With HSE06, we obtain for magnesium metaborate (MgB$_2$O$_4$) (space group P2$_1$, monoclinic) a calculated direct band gap of 8.64 eV.
Calculations on BiScO$_4$ (space group P2/c, monoclinic) with HSE06+D3 yield a calculated direct band gap of 2.97 eV, a calculated SOC-corrected band gap of 2.97 eV, a theoretical density of 7.21 g/cm³ and a decomposition energy ΔE$_d$ (compound minus competing phases) of 39 meV atom⁻¹.
With HSE06, we obtain for AgTaMoS4 (space group P2/m) a calculated direct band gap of 0.82 eV.
Calculations on Ca$_3$Nb$_4$O$_{14}$ (space group R$\bar{3}$m, rhombohedral) with HSE06 yield a calculated direct band gap of 2.31 eV.
Calculations on α-PbBiVO$_5$ with HSE06 yield a calculated direct band gap of 4.06 eV.
With HSE06, we obtain for MgAl$_2$ZrN$_4$ (space group P$\bar{3}$m1, trigonal) a calculated direct band gap of 3.09 eV and a calculated SOC-corrected band gap of 2.43 eV.
With HSE06, we obtain for ThHfO$_4$ (space group C2/c, monoclinic) a calculated direct band gap of 6.53 eV and a calculated SOC-corrected band gap of 6.38 eV.
With HSE06, we obtain for calcite-type GaBO3 (space group R-3c) a calculated direct band gap of 6.21 eV and a calculated SOC-corrected band gap of 6.20 eV.